HSE06 + SOC run on In0.8125Ga0.1875As0.1875P0.8125/In0.6875Al0.3125As0.6875P0.3125 heterojunction, strained to InP (001) finished: conduction band offset of In0.6875Al0.3125As0.6875P0.3125 with respect to In0.8125Ga0.1875As0.1875P0.8125 = 0.167 eV, valence band offset of In0.8125Ga0.1875As0.1875P0.8125 with respect to In0.6875Al0.3125As0.6875P0.3125 = -0.052 eV, calculated bandgap of In0.8125Ga0.1875As0.1875P0.8125 = 1.194 eV, calculated bandgap of In0.6875Al0.3125As0.6875P0.3125 = 1.308 eV
HSE06 + SOC run on InP0.4375As0.5625/In0.875Al0.125As0.4375P0.5625 heterojunction, strained to InP0.4375As0.5625 (001) finished: conduction band offset of In0.875Al0.125As0.4375P0.5625 with respect to InP0.4375As0.5625 = 0.227 eV, valence band offset of InP0.4375As0.5625 with respect to In0.875Al0.125As0.4375P0.5625 = 0.060 eV, calculated bandgap of InP0.4375As0.5625 = 0.741 eV, calculated bandgap of In0.875Al0.125As0.4375P0.5625 = 1.028 eV